CAM-B3LYP predicts that Cu2TlInTe4 in C2 (remark: doubtful: it includes the strain energy of another functional's geometry) has a mixing energy relative to CuInTe2 and CuTlTe2 in the I-42d structure of -5.468 meV atom⁻¹. LDA gives Cu4TlIn3Te8 in C2, no. 5 (remark: doubtful: it includes the strain energy of another functional's geometry) a mixing energy relative to CuInTe2 and CuTlTe2 in the I-42d structure of 0.643 meV atom⁻¹.